formula  space group  theory  excess of the least direct gap over the band gap by DD-r2SCANH [eV]
tetragonal LiHg₂InS₄  I-4, No. 82  DD-r²SCANH with spin-orbit coupling  0.00
monoclinic TaAsO₅  C2, No. 5  DD-r²SCANH with spin-orbit coupling  0.03
Ba2SiS4  P21/m  DD-r²SCANH with spin-orbit coupling  0.03
tetragonal Ba₃Ge₄Te  I4/mcm, No. 140  DD-r²SCANH with spin-orbit coupling  0.00
CaLu2ZrSeS5  Cm  DD-r²SCANH with spin-orbit coupling  0.44
Bi2Sn2O7  Cc  DD-r²SCANH with spin-orbit coupling  0.03
tetragonal In₄SbAsP₂  I-42m, No. 121  DD-r²SCANH with spin-orbit coupling  0.00
trigonal yttrium oxytelluride (Y₂O₂Te)  P-3m1, No. 164  DD-r²SCANH with spin-orbit coupling  0.13
Ca2HfTiO6  P21/m  DD-r²SCANH with spin-orbit coupling  0.00
Ac3AlSe6  Cmc21  DD-r²SCANH with spin-orbit coupling  0.00
W7Sb4S14  P-3  DD-r²SCANH with spin-orbit coupling  0.15
orthorhombic AgCu₂TaTe₂S₂  P222, No. 16  DD-r²SCANH with spin-orbit coupling  0.28